Calculations on Ga2Al2PBi3 in R3m with LDA yield a formation energy from the elements of 0.0 eV/atom.

Calculations on MgCd3Zn2Se6 in P3m1 (+1.6% (11-20) biaxial strain) with PBEsol yield a wavenumber of the lowest-lying optical phonon at the Brillouin zone centre (negative if imaginary) of 22.52 cm^-1.

Calculations on La4Cu2O in I4/mmm with WC yield an atomic volume of 25 Å3/atom.

Calculations on Ag3SbTe4 in I-42m with r2SCAN yield a wavenumber of the lowest-lying optical phonon at the Brillouin zone centre (negative if imaginary) of 20.67 cm^-1.